DFT (PBE) gives TlY (space group Pm$\bar{3}$m) (at the lattice parameters of MgTl) an electronic DOS in a window of about ±0.2 eV centered on the Fermi energy of 0.661 states/eV per atom and a mean Fermi velocity ⟨v$_{F}$⟩ of 3.613 10⁵ m/s.
HSE06@PBE gives antifluorite Li2S (space group Fm-3m) (at 20 GPa) a calculated VBM–CBM gap of 4.0 eV.